Br$_{3}$GeRb in Pna2$_{1}$ was studied in r2SCAN+rVV10, where its calculated band gap equals 2.12 eV. Measurements on Br3GeRb (perovskite) find a band gap of 2.74 eV.